Calculated properties

Crystal  Symmetry  Case  experiment  Method  Result
Co3N  P6322  -  Co3N (hexagonal close-packed): density 7.92 g/cm³  DFT-r2SCAN  density 8.19 g/cm3; energy above the convex hull of competing phases 174 meV atom⁻¹; atomisation energy per atom 4.57 eV/atom; N(EF) 0.43 per eV per atom
Sn3InNb12  Pmmm  -  -  DFT-r2SCAN  density 8.82 g/cm3; energy above the convex hull of competing phases 11 meV atom⁻¹; atomisation energy per atom 5.77 eV/atom; N(EF) 1.43 per eV per atom
K2PbCl4  Pbam  -  -  r²SCAN+rVV10  density 3.32 g/cm3; energy above the convex hull of competing phases 14 meV atom⁻¹; atomisation energy per atom 3.39 eV/atom
AsSe2  C2  -  -  r²SCAN+rVV10  density 4.87 g/cm3; energy above the convex hull of competing phases 15 meV atom⁻¹; atomisation energy per atom 2.92 eV/atom
In2CuSe4  I-4  -  -  r²SCAN+rVV10  density 5.61 g/cm3; energy above the convex hull of competing phases 52 meV atom⁻¹; atomisation energy per atom 3.39 eV/atom; N(EF) 0.68 per eV per atom
UPrTe6  Amm2  -  -  r²SCAN+D4  density 7.53 g/cm3; energy above the convex hull of competing phases -10 meV atom⁻¹; N(EF) 0.59 per eV per atom
FeCoPt2  P4/mmm  -  -  DFT-r2SCAN  density 15.38 g/cm3; energy above the convex hull of competing phases 54 meV atom⁻¹; atomisation energy per atom 5.43 eV/atom; N(EF) 0.65 per eV per atom
SnHgAg2Te2Se2  C2  -  -  r²SCAN+rVV10  density 6.53 g/cm3; energy above the convex hull of competing phases 39 meV atom⁻¹; atomisation energy per atom 2.82 eV/atom
Fe3B4  Immm  -  -  DFT-r2SCAN  density 6.46 g/cm3; energy above the convex hull of competing phases 72 meV atom⁻¹; atomisation energy per atom 5.69 eV/atom; N(EF) 0.26 per eV per atom
Zn2LaPN4  I-42m  -  -  DFT-r2SCAN  density 6.20 g/cm3; energy above the convex hull of competing phases -65 meV atom⁻¹; atomisation energy per atom 4.54 eV/atom
Sc5Te2  C2/m  -  -  r²SCAN+rVV10  density 4.85 g/cm3; energy above the convex hull of competing phases 78 meV atom⁻¹; atomisation energy per atom 4.46 eV/atom; N(EF) 0.59 per eV per atom
Zr2ScC2N  P-3m1  treated as non-magnetic  -  DFT-r2SCAN  density 5.79 g/cm3; atomisation energy per atom 7.14 eV/atom; N(EF) 0.089 per eV per atom
V3Si2O8  Cmce  -  -  DFT-r2SCAN  density 4.30 g/cm3; energy above the convex hull of competing phases 15 meV atom⁻¹; atomisation energy per atom 6.30 eV/atom
Cd4HoCa  P6/mmm  -  -  DFT-r2SCAN  density 7.22 g/cm3; energy above the convex hull of competing phases -10 meV atom⁻¹; N(EF) 0.43 per eV per atom
TlPdLa  P-62m  -  -  DFT-r2SCAN  density 10.12 g/cm3; energy above the convex hull of competing phases -33 meV atom⁻¹; atomisation energy per atom 4.12 eV/atom; N(EF) 0.71 per eV per atom
Ru8MgSr7F48  P1  -  -  DFT-r2SCAN  density 4.61 g/cm3; energy above the convex hull of competing phases 20 meV atom⁻¹; atomisation energy per atom 4.50 eV/atom
Sr2SeS  R-3m  -  -  DFT-r2SCAN  density 4.07 g/cm3; energy above the convex hull of competing phases 6 meV atom⁻¹; atomisation energy per atom 4.68 eV/atom
Sn2Cu2Sm  P4/nmm  -  -  DFT-r2SCAN  density 8.32 g/cm3; energy above the convex hull of competing phases 4 meV atom⁻¹; N(EF) 0.31 per eV per atom
K2Ti3O7  P21/m  -  -  DFT-r2SCAN  density 3.46 g/cm3; energy above the convex hull of competing phases -3 meV atom⁻¹; atomisation energy per atom 6.01 eV/atom
Mn2Co5SiB2  P4/mbm  -  -  DFT-r2SCAN  density 7.66 g/cm3; energy above the convex hull of competing phases 14 meV atom⁻¹; atomisation energy per atom 5.07 eV/atom; N(EF) 0.41 per eV per atom
MgSeO3  Pnma  -  -  r²SCAN+rVV10  density 4.48 g/cm3; energy above the convex hull of competing phases 17 meV atom⁻¹; atomisation energy per atom 4.43 eV/atom
InPt5Mn  P4/mmm  -  -  DFT-r2SCAN  density 16.02 g/cm3; energy above the convex hull of competing phases 105 meV atom⁻¹; atomisation energy per atom 5.27 eV/atom; N(EF) 0.65 per eV per atom
ZrHfSb  Pnma  -  -  DFT-r2SCAN  density 9.72 g/cm3; energy above the convex hull of competing phases 3 meV atom⁻¹; atomisation energy per atom 5.51 eV/atom; N(EF) 0.75 per eV per atom
garnet-type Ga3Lu2La3O12  -  -  -  DFT-r2SCAN  density 6.99 g/cm3; energy above the convex hull of competing phases -25 meV atom⁻¹; atomisation energy per atom 6.37 eV/atom